DFT results

Task: estimate the r2SCAN+rVV10 result for the reaction [C6H6N]* + Hf(OiPr)4 → OiPr* + [C6H6N]Hf(OiPr)3 (Hf(OiPr)4 = tetraisopropoxohafnium) at a full inhibitor layer of aniline (bound by aniline + OH* → C6H6N* + H2O; 4.2 per nm²) on a-HfO2 (6.7 OH/nm²) (cell footprint 1.19 nm²) (remark: not checked against measurements; crowded by its periodic images; from a constrained structure, not a true saddle; one patch of a glass that a learned potential made).
Answer: activation barrier (from the adsorbed state) 1.62 eV

Task: estimate the r2SCAN+rVV10 result for the reaction Ru(tmm)(CO)3 → Ru(tmm)(CO)2* + CO* (Ru(tmm)(CO)3 = tricarbonyl(trimethylenemethane)ruthenium) at a full inhibitor layer of 1,2-ethanedithiol (bound by ethanedithiol → C2H5S2* + ½ H2; 3.4 per nm²), less one molecule per cell, on clean TiN(100) surface (cell footprint 1.78 nm²) (remark: not checked against measurements; other bonds change too; the reference layer relaxed to a lower form).
Answer: reaction energy (from the separated reactants to the adsorbed products) 0.26 eV

Task: estimate the r2SCAN+rVV10 result for the reaction [C4H9S]* + Mo(C6H6)2 → [C4H9S]Mo(C6H6)* + C6H6 at a full inhibitor layer of butanethiol (bound by BuSH → C4H9S* + ½ H2; 6.1 per nm²), less one molecule per cell, on clean (110) facet of W (cell footprint 1.48 nm²) (remark: the reference layer relaxed to a lower form).
Answer: Bader charge of the reacting S atom at the transition state -0.63 e and Bader charge of the reacting Mo atom at the transition state 0.50 e

Task: estimate the transition-state theory on HSE06-D3(BJ)//r2SCAN+rVV10 result for bis(ethylbenzene)molybdenum adsorbed on Cl-terminated α-cristobalite SiO2(101) (4.9 Cl/nm²) (supercell area 1.63 nm², p_gas = 10 Pa) (remark: not checked against measurements).
Answer: log10 of the equilibrium fractional coverage by the intact molecule, ignoring reactions (250 °C) -7.9

Task: estimate the transition-state theory on r2SCAN+rVV10 result for the reaction MoO2Cl2 → MoO2Cl* + Cl* at a full inhibitor layer of (dimethylamino)trimethylsilane (bound by SiMe3(NMe2) → SiC3H9* + C2H6N*; 1.1 per nm²) on O-precovered Ru(0001) (θ = 0.25 ML, hcp hollows, 2×2 structure) (supercell area 1.76 nm², p_gas = 10 Pa) (remark: not checked against measurements; an upper limit; with estimated vibrations).
Answer: log10 of the net rate per site in s⁻¹, ignoring competing reactions (250 °C) 4.2, log10 of the net rate per site in s⁻¹, ignoring competing reactions (400 °C) 4.2 and log10 of the net rate per site in s⁻¹, ignoring competing reactions (550 °C) 3.8